[r²SCAN] CsLi2(OH)3 (P21/m): static relative permittivity = 7.9